First-principles data

| Compound | Space group | Case | Method | Result | measured |
|---|---|---|---|---|---|
| Tl6SI4 | No. 128 | Br-for-I substitution (Br_{I}), site fraction 1/16 | CAM-B3LYP | computed max. energy gap near E_F 4.754 eV; computed gap between the highest occupied and lowest unoccupied levels 4.754 eV | undoped Tl6SI4 (P4/mnc): band gap 2.1 eV |
| Al2Si2O7(010) surface | No. 12 | 8.1 Å slab | LDA | conduction band minimum below the vacuum level 3.26 eV | - |
| Pd3Au2Al(010) surface | No. 65 | 12.4 Å slab | LDA | near-Fermi-level density of states (DOS, window half-width ≈ 0.2 eV) 0.285 states/eV per atom | - |
| Zn2OS | I-42d | (110) surface, 3.5 Å film | PBEsol | computed direct band gap 2.651 eV | - |